DFT (r2SCAN) gives Zn at the Ag position in tetragonal silver indium selenide (12.5% Zn-doped) a unit-cell parameter a of 6.112 angstrom, a c-axis lattice parameter of 12.01 angstrom, a mean dopant-site bond length (CN = 4) of 2.509 angstrom and a ΔV/V (per-atom volumes) of -0.064 %.
rev-vdW-DF2 predicts that C substituting for P in BP (P63/mmc) (1 in 18) has a unit-cell parameter a of 3.182 angstrom, a c-axis lattice parameter of 7.126 angstrom, a mean dopant-site bond length (CN = 3) of 1.571 angstrom and a ΔV/V (per-atom volumes) of -1.245 %.
In the lab, PbSe (Fm-3m) shows a = 6.12 Å (rock-salt, 300 K) and a density of 8.15 g/cm³ (cubic). DFT (r2SCAN) predicts that rock salt lead selenide has a unit-cell parameter a of 6.170 angstrom, a mass per unit volume of 8.092 g/cm³, a nearest-neighbor distance averaged over all atoms of 3.085 angstrom and a minimum nearest-neighbour distance of 3.085 angstrom.
DFT-PBEsol predicts that Cd at the Ag position (next to 10 Ag and 2 Cu) in Ag4Cu3Al (Pmm2) (25% Cd-doped) has a unit-cell parameter a of 2.857 angstrom, a lattice constant b of 8.819 angstrom, a c-axis lattice parameter of 4.727 angstrom, a mean dopant-site bond length (CN = 12) of 2.825 angstrom and a ΔV/V (per-atom volumes) of 2.536 %.
DFT-PBE gives As at the S position in wurtzite cadmium sulfide (-0.8% equibiaxial strain parallel to (0001), As doping level 12.5%) a unit-cell parameter a of 4.167 angstrom, a c-axis lattice parameter of 7.002 angstrom, a mean dopant-site bond length (CN = 4) of 2.618 angstrom and a ΔV/V (per-atom volumes) of 1.726 %.
DFT (r2SCAN) predicts that PbCdSSe (R3m) has a unit-cell parameter a of 4.042 angstrom, a c-axis lattice parameter of 21.05 angstrom, a mass per unit volume of 7.202 g/cm³, a nearest-neighbor distance averaged over all atoms of 2.830 angstrom and a minimum nearest-neighbour distance of 2.688 angstrom.
DFT-PBE gives Ga2NAs (Cm) a unit-cell parameter a of 13.51 angstrom, a lattice constant b of 3.631 angstrom, a c-axis lattice parameter of 12.55 angstrom and a lattice angle β of the conventional cell of 117.7 degrees.
DFT-PBE predicts that VTa2NbO8 (Cmm2) has a unit-cell parameter a of 6.778 angstrom, a lattice constant b of 6.850 angstrom and a c-axis lattice parameter of 6.050 angstrom.
rev-vdW-DF2 predicts that Sb at the Mo position in 2H-molybdenum diselenide (1 in every 8 substituted) has a unit-cell parameter a of 3.394 angstrom, a c-axis lattice parameter of 12.83 angstrom, a mean dopant-site bond length (CN = 6) of 2.693 angstrom and a ΔV/V (per-atom volumes) of 3.898 %.
DFT-PBE gives Sb at the Si position in Ca2Mg3Si (R-3m) (1 in every 4 substituted) a unit-cell parameter a of 5.946 angstrom, a c-axis lattice parameter of 14.96 angstrom, a mean dopant-site bond length (CN = 6) of 3.149 angstrom and a ΔV/V (per-atom volumes) of 2.148 %.
As measured, ZnPt3 (Pm-3m) has a = 3.89 Å (L1_2, stable below about 800 C). DFT-PBE gives Cu3Au-type ZnPt3 a unit-cell parameter a of 3.926 angstrom, a mass per unit volume of 17.85 g/cm³, a nearest-neighbor distance averaged over all atoms of 2.776 angstrom and a minimum nearest-neighbour distance of 2.776 angstrom.
DFT (LDA) predicts that GaInN2 (P3m1) has a unit-cell parameter a of 3.319 angstrom and a c-axis lattice parameter of 5.450 angstrom.
Experiment gives TiO2 (Pbca) a = 9.19 Å (oP24, on the paper's own axes) and a density of 4.1 g/cm³ (brookite, specific gravity). DFT-PBEsol gives brookite titanium dioxide a unit-cell parameter a of 5.123 angstrom, a lattice constant b of 9.171 angstrom, a c-axis lattice parameter of 5.442 angstrom, a mass per unit volume of 4.149 g/cm³, a nearest-neighbor distance averaged over all atoms of 1.876 angstrom and a minimum nearest-neighbour distance of 1.857 angstrom.
DFT-PBE predicts that S substituting for N (site 6 of 8) in GeSi5N8 (Pm) (1 in 24) has a unit-cell parameter a of 7.685 angstrom, a lattice constant b of 3.021 angstrom, a c-axis lattice parameter of 7.755 angstrom, a mean dopant-site bond length (CN = 3) of 2.142 angstrom and a ΔV/V (per-atom volumes) of 2.765 %.
DFT-PBEsol predicts that Cl at the O position (next to 2 Si) in GeSiN2O (Cm) (1 in every 6 substituted) has a unit-cell parameter a of 5.660 angstrom, a lattice constant b of 9.462 angstrom, a c-axis lattice parameter of 5.016 angstrom, a mean dopant-site bond length (CN = 2) of 2.248 angstrom and a ΔV/V (per-atom volumes) of 4.790 %.
PBE+D3(BJ) predicts that NbNBr (P3m1) has a unit-cell parameter a of 3.306 angstrom, a c-axis lattice parameter of 5.516 angstrom, a mass per unit volume of 5.941 g/cm³, a nearest-neighbor distance averaged over all atoms of 2.275 angstrom and a mean interlayer spacing ⟨d⟩ of 5.516 angstrom.
In experiments on GdC2 (I4/mmm), a = 3.718, c = 6.275 Å (α, tetragonal CaC2 type) and the density is 6.939 g/cm³ (X-ray). DFT-PBEsol predicts that alpha-gadolinium dicarbide (remark: not the ground state) has a unit-cell parameter a of 3.670 angstrom, a c-axis lattice parameter of 6.219 angstrom, a mass per unit volume of 7.188 g/cm³, a nearest-neighbor distance averaged over all atoms of 1.687 angstrom and a minimum nearest-neighbour distance of 1.301 angstrom.
DFT-PBE gives Cd substituting for Ga in In2GaAlN4 (I-4) (1 in 4) a unit-cell parameter a of 4.787 angstrom, a c-axis lattice parameter of 9.545 angstrom, a mean dopant-site bond length (CN = 4) of 2.222 angstrom and a ΔV/V (per-atom volumes) of 2.255 %.
DFT (r2SCAN) predicts that P substituting for N in KCNS (Pbcm) (1 in 8) has a unit-cell parameter a of 6.766 angstrom, a lattice constant b of 6.764 angstrom, a c-axis lattice parameter of 7.652 angstrom, an average distance from the dopant site to its nearest neighbor of 1.588 angstrom and a ΔV/V (per-atom volumes) of 4.396 %.
DFT (r2SCAN) predicts that TiTaAlC (P-3m1) has a unit-cell parameter a of 3.068 angstrom and a c-axis lattice parameter of 13.84 angstrom.
DFT-PBEsol gives antimony (C2/m) (+0.75% biaxial strain in the (11-20) plane) a unit-cell parameter a of 7.527 angstrom, a lattice constant b of 4.314 angstrom and a c-axis lattice parameter of 4.474 angstrom.
DFT-PBE gives RhCo (P-6m2) a unit-cell parameter a of 2.658 angstrom, a c-axis lattice parameter of 4.203 angstrom, a mass per unit volume of 10.45 g/cm³, a nearest-neighbor distance averaged over all atoms of 2.602 angstrom and a minimum nearest-neighbour distance of 2.602 angstrom.
DFT-PBEsol gives Ga substituting for Si in diamond cubic Si (Fd-3m) (1 in 54) a unit-cell parameter a of 5.438 angstrom, a mean dopant-site bond length (CN = 4) of 2.374 angstrom and a ΔV/V (per-atom volumes) of 0.253 %.
DFT (r2SCAN) gives Cl at the O position in calcite calcium carbonate (1 in every 24 substituted) a unit-cell parameter a of 5.090 angstrom, a c-axis lattice parameter of 17.22 angstrom, an average distance from the dopant site to its nearest neighbor of 2.406 angstrom and a ΔV/V (per-atom volumes) of 4.260 %.